Calculated properties

Au$_{2}$BaPt$_{3}$ (space group P6/mmm), (21$\bar{3}$0) face by r²SCAN => vacuum work function 3.7 eV
La$_{6}$O$_{12}$U (space group R$\bar{3}$), (21$\bar{3}$1) face by r²SCAN+rVV10 => surface energy σ 1.1 J m⁻²
Ce$_{3}$Mn$_{4}$Pb$_{4}$ (space group Immm) by r²SCAN (remark: the magnetic order is undecided) => maximum magnetic moment on an individual atom 4.07 μ_B, magnetisation μ$_{0M}$ 0.05 T, absolute value of the spin polarization at E$_{F}$ 7 %
Cu$_{2}$HgS$_{2}$SnTe$_{2}$ (space group C2), (100) face by HSE06, as a correction to r²SCAN+rVV10 => IP (HSE06, most stable facet) 5.15 eV, EA (HSE06) 4.41 eV
thulium titanate (space group Fd$\bar{3}$m) by HSE (remark: 4f levels left out) => theoretical minimum direct band gap 4.52 eV, bandgap calculated with spin–orbit coupling (SOC) 4.51 eV
Mo$_{2}$O$_{6}$V (space group P4$_{2}$/mnm), (110) face by r²SCAN+rVV10 => surface energy σ 1.2 J m⁻²
barium metaniobate (space group Pmma), (100) face by HSE06, as a correction to r²SCAN (remark: about 1.2 eV more on a face of like energy; the crystal distorts in a learned potential) => EA (HSE06) 3.14 eV, IP (HSE06, most stable facet) 6.45 eV
ClF$_{3}$Nb$_{8}$O$_{28}$Ta$_{4}$ (space group Cmmm), (130) face by r²SCAN => surface energy σ 0.9 J m⁻²